Simulation summary

compound	method	remark	result
the gas-phase protolysis Al(CH3CH(CH3)O)(CH3O)(CH3) + CH3OH → Al(CH3CH(CH3)O)(CH3O)2 + CH4	ωB97M-V//ωB97X-D3(BJ)	-	ΔH_rxn at 298 K -127.9 kJ/mol; reaction Gibbs free energy (T = 100 °C, p = 1 bar) -115.0 kJ/mol; reaction Gibbs free energy (T = 200 °C, p = 1 bar) -110.9 kJ/mol; reaction Gibbs free energy (T = 300 °C, p = 1 bar) -106.6 kJ/mol; reaction Gibbs free energy (T = 400 °C, p = 1 bar) -102.1 kJ/mol
the gas-phase protolysis AlCl3 + CH3CH2OH → Al(CH3CH2O)Cl2 + HCl	ωB97M-V//ωB97X-D3(BJ)	-	ΔH_rxn at 298 K 12.6 kJ/mol; reaction Gibbs free energy (T = 100 °C, p = 1 bar) 15.5 kJ/mol; reaction Gibbs free energy (T = 200 °C, p = 1 bar) 17.1 kJ/mol; reaction Gibbs free energy (T = 300 °C, p = 1 bar) 18.7 kJ/mol; reaction Gibbs free energy (T = 400 °C, p = 1 bar) 20.3 kJ/mol
the gas-phase protolysis NbHCl4 + H2 → NbH2Cl3 + HCl	PBE0-D3(BJ)//ωB97X-D3(BJ)	the same calculation in ωB97M-V missed its lab check on transition metals' reaction enthalpies	ΔH_rxn at 298 K 119.8 kJ/mol
reaction of RhHCl₂ with H₂ to form RhH₂Cl and HCl in the gas phase	r2SCAN-D4//ωB97X-D3(BJ)	the same calculation in ωB97M-V missed its lab check on transition metals' reaction enthalpies	ΔH_rxn at 298 K 43.4 kJ/mol